Computed values

AgSnTeO6 [C2/c] by HSE → calculated band gap E<sub>g</sub> 1.9 eV
barium lanthanum copper oxide (Ba<sub>2</sub>LaCu<sub>4</sub>O<sub>8</sub>) [Cmmm] by r²SCAN → E<sub>f</sub> -1.9 eV/atom
Tl4PoSe4 [C2/m] by r2SCAN+rVV10 → calculated E<sub>g</sub> (direct) 0.66 eV, calculated electronic band gap E<sub>g</sub> with SOC included 0.00 eV
C14H12Cl3N5Os [C2/c], 189Os Mössbauer spectrum by r2SCAN+rVV10 → Os IS (vs. 189Ir source) -0.78 mm/s